Task: estimate the RPBE//rev-vdW-DF2 result for CCHCHCCHCO(ads) on Rh(211) (remark: the same calculation in rev-vdW-DF2 missed its lab check).
Answer: formation energy (against CH4(g), H2O(g) and H2(g)) 8.44 eV

Task: estimate the r²SCAN result for Cl trapped at a vacancy in Cu (space group Fm-3m) (Cl next to 12 Cu) (remark: not checked against measurements; the small cell strains the interstitial, raising its energy).
Answer: binding energy of interstitial Cl to the vacancy (positive if they attract, without zero-point energy) 3.56 eV and binding energy of interstitial Cl to the vacancy (positive if they attract, with zero-point energy) 3.60 eV

Task: estimate the DD-RSH-CAM result for the Ge_{P} defect in ordered InAs0.25P0.75 (space group P-43m) (atomically ordered alloy).
Answer: distance from the Ge atom to its nearest neighbour, In (charge 0) 2.59 Å, displacement of the Ge atom from the lattice site (charge 0) 0.07 Å, distance from the Ge atom to its nearest neighbour, In (charge -1) 2.57 Å and displacement of the Ge atom from the lattice site (charge -1) 0.00 Å

Task: estimate the ωB97X-D3(BJ) result for gaseous GaClBr2 (name: dibromochlorogallium).
Answer: Ga-Cl distance 2.113 Å, Ga-Br distance (center to ligand) 2.247 Å, Br-Ga-Br angle 121 degrees and Br-Ga-Cl angle 120 degrees

Q: What does r²SCAN-D4//ωB97X-D3(BJ) give for the gas-phase dissociative electron attachment e⁻ + WOF4(NHMe2) → WF4(NHMe2) + O⁻ (remark: not checked against measurements)?
A: The thermochemical threshold energy at 0 K is 6.18 eV.

Task: estimate the r²SCAN result for interstitial Cu in monoclinic HfO2 (space group P21/c).
Answer: Bader charge of the Cu atom (defect charge +3) 1.21 e, Bader charge of the Cu atom (defect charge +2) 1.05 e, Bader charge of the Cu atom (defect charge +1) 0.65 e and Bader charge of the Cu atom (defect charge -1) -0.06 e

Task: estimate the harmonic transition-state theory on RPBE//rev-vdW-DF2 result for the formation of iPr-amd* and SiCl3* from SiCl3N(C(CH3)(NCH(CH3)2))(CH(CH3)2)* on the NiSi2(111) surface terminated by Si atoms (iPr-amd: N,N'-diisopropylacetamidinate) (remark: a lower, chelated state may have been missed; the saddle is mainly another motion than the bond's breaking; the reactant is unbound in this method, so this means little).
Answer: log10 of the forward rate constant in s⁻¹ (200 °C) -5.7, log10 of the forward rate constant in s⁻¹ (300 °C) -2.8 and log10 of the forward rate constant in s⁻¹ (400 °C) -0.8

Q: What does harmonic transition-state theory on optB88-vdW//rev-vdW-DF2 give for CCC(C)CCHC(C)O* dissociation into CCC(C)CCHCO* and C* on Ru(10-11) (remark: the same calculation in rev-vdW-DF2 missed its lab check on barriers)?
A: The log10 of the forward rate constant in s⁻¹ (200 °C) is 4.1, the log10 of the forward rate constant in s⁻¹ (300 °C) is 5.7, the log10 of the forward rate constant in s⁻¹ (400 °C) is 6.9 and the log10 of the backward rate constant in s⁻¹ (300 °C, per site at unit coverages) is 1.7.